DFT results

With r2SCAN+rVV10, we obtain for V3Te2 [I4/mmm] a magnetic moment per atom of 0.17 μB per atom.

With r2SCANh, we obtain for SrTa6O16 [Cm] a magnetic moment per atom of 0.00 μB per atom.

Calculations on SrMg6MnO8 [P4/mmm] with r2SCAN+U yield a magnetic moment per atom of 0.00 μB per atom.

Calculations on Hf2ZrAlN [Cmcm] with r²SCAN yield a magnetic moment per atom of 0.00 μB per atom.

Calculations on CaAs2O6 [P-31m] with r²SCAN yield a magnetic moment per atom of 0.00 μB per atom.

Calculations on Sc6Ga2N [Fm-3m] with r²SCAN (remark: the magnetic order is undecided) yield a magnetic moment per atom of 0.12 μB per atom.

Calculations on Ti6Ni7 [R-3m] with r²SCAN yield a magnetic moment per atom of 0.00 μB per atom.

Calculations on kesterite Cu2ZnSnSe4 [I-4] with r²SCAN yield a magnetic moment per atom of 0.00 μB per atom.

With optB86b-vdW, we obtain for Ca2N [R-3m] a magnetic moment per atom of 0.00 μB per atom.

With r²SCAN, we obtain for KCuO [I4/mmm] a magnetic moment per atom of 0.00 μB per atom.

Calculations on SrGa2As2O7 [R32] with r²SCAN yield a magnetic moment per atom of 0.00 μB per atom.

With r²SCAN, we obtain for Y3ZrN4 [R-3m] a magnetic moment per atom of 0.00 μB per atom.

With r²SCAN, we obtain for BaMo2O4(AsO4)2 [P21/c] a magnetic moment per atom of 0.00 μB per atom.

Calculations on tetragonal calcium titanium oxide [I4/mcm] with HSE06 yield a magnetic moment per atom of 0.00 μB per atom.

Calculations on CsLi2BS3 [Pnma] with HSE06+D3 yield a magnetic moment per atom of 0.00 μB per atom.

With r²SCAN, we obtain for Li2Cd2O3 [C2/m] a magnetic moment per atom of 0.00 μB per atom.

Calculations on L12 Ni3Pt [Pm-3m] with r²SCAN yield a magnetic moment per atom of 0.71 μB per atom. Experiment gives it a saturation moment per atom of 0.38 μB (Cu3Au type (L1_2), ordered, annealed, ordered; extrapolated to 0 K).

Calculations on hcp Fe [P63/mmc] with r²SCAN yield a magnetic moment per atom of 2.77 μB per atom. In experiments on Fe (Im-3m), the saturation moment per atom is 2.219 μB (0 K).

With r2SCAN+rVV10, we obtain for perovskite LaPdO3 a magnetic moment per atom of 0.00 μB per atom.

Calculations on Ca3ZnGe3 [C2/m] with r²SCAN yield a magnetic moment per atom of 0.00 μB per atom.

Calculations on Ag2PtF6 [P-31m] with r²SCAN yield a magnetic moment per atom of 0.00 μB per atom.

With r²SCAN, we obtain for CoGa [P2_1] (remark: the magnetic order is undecided) a magnetic moment per atom of 0.00 μB per atom.

With r²SCAN, we obtain for Ba4In2O7 [P2_1/c] a magnetic moment per atom of 0.00 μB per atom.

With r2SCAN+rVV10, we obtain for Ca2PrZn [I4/mmm] (remark: 4f moments left out) a magnetic moment per atom of 0.00 μB per atom.

Calculations on La12Ni6Sb [Im-3] with r²SCAN yield a magnetic moment per atom of 0.00 μB per atom.

Calculations on TeSe4I [C2/m] with vdW-DF-cx yield a magnetic moment per atom of 0.00 μB per atom.

Calculations on Zr5Ge2Te4 [R-3m] with r2SCAN+D4 yield a magnetic moment per atom of 0.00 μB per atom.

With HSE06+D3, we obtain for ordered AlSb0.5P0.5 [I-42d] a magnetic moment per atom of 0.00 μB per atom.

With r²SCAN, we obtain for Hf3ZrO [C2/m] a magnetic moment per atom of 0.00 μB per atom.

Calculations on CdSnSbP [Cc] with HSEsol yield a magnetic moment per atom of 0.00 μB per atom.

Calculations on SrCu3As2 [C2/m] with r²SCAN yield a magnetic moment per atom of 0.00 μB per atom.

Calculations on Ti3AlC [Pm-3m] with r²SCAN yield a magnetic moment per atom of 0.00 μB per atom.